Simulation summary

[r²SCAN] Zr3Ni3Sb4 (I-43d, #220): shear modulus = 69 GPa, Young's modulus = 176 GPa
[r²SCAN] Cs6MgGe8 (Pa-3): shear modulus = 5 GPa, Young's modulus = 14 GPa
[GGA-PBEsol] TaFe2Be3 (P6/mmm): shear modulus = 109 GPa, Young's modulus = 278 GPa
[r²SCAN] Hf3Au4Sn4 (Pmn21): shear modulus = 37 GPa, Young's modulus = 99 GPa
[r²SCAN] Fe3Al2O2N (P-3m1, #164): shear modulus = 91 GPa, Young's modulus = 234 GPa
[r²SCAN] Fe2CoAu (P4/nmm, #129): shear modulus = 40 GPa, Young's modulus = 110 GPa
[r²SCAN] HgBeSiO4 (I-4, #82): shear modulus = 51.5 GPa, Young's modulus = 136 GPa
[r²SCAN] MnFe3SiTe2Cl2 (P3m1, #156): shear modulus = 10 GPa, Young's modulus = 28 GPa
[r²SCAN] TaWN2 (R-3m, #166): shear modulus = 177 GPa, Young's modulus = 450 GPa
[r²SCAN] Nb3Be2 (P4/mbm): shear modulus = 77 GPa, Young's modulus = 201 GPa
[r²SCAN] Na3LiW2Mo4Se8 (P-1): shear modulus = 30 GPa, Young's modulus = 73 GPa
[r²SCAN+U] MnV2O6 (C2/c, #15): shear modulus = 28 GPa, Young's modulus = 72 GPa
[r²SCAN+D4] LuGeSe3 (P2_1/c, #14): shear modulus = 33 GPa, Young's modulus = 81 GPa
[r²SCAN] NiCu5Al4 (R-3m, #166): shear modulus = 56 GPa, Young's modulus = 148 GPa
[r²SCAN+rVV10] CsRbAg2PdTe3 (P2_1/m, #11): shear modulus = 12 GPa, Young's modulus = 32 GPa
[r²SCAN] Sc4NbC4 (C2/m, #12): shear modulus = 108 GPa, Young's modulus = 263 GPa
[r²SCAN] FeNiSi4 (P4/mmm, #123): shear modulus = 72 GPa, Young's modulus = 191 GPa
[r²SCAN] BaSnAs2 (C2/c, #15): shear modulus = 19 GPa, Young's modulus = 49 GPa
[r²SCAN] Na7Bi2Nb5O21 (R-3, #148): shear modulus = 40 GPa, Young's modulus = 103 GPa
[GGA-PBEsol] Al5GeP4 (I-4m2, #119): shear modulus = 38 GPa, Young's modulus = 99 GPa
[r²SCAN] ZnHfN2 (P3m1, #156): shear modulus = 94 GPa, Young's modulus = 243 GPa
[r²SCAN+rVV10] Bi4SeS2 (R-3m, #166): shear modulus = 18 GPa, Young's modulus = 46 GPa
[r²SCAN] Na2Ir2O7 (I4_1md, #109): shear modulus = 69 GPa, Young's modulus = 179 GPa
[r²SCAN] CaMgHf2N4 (P2/c): shear modulus = 144 GPa, Young's modulus = 346 GPa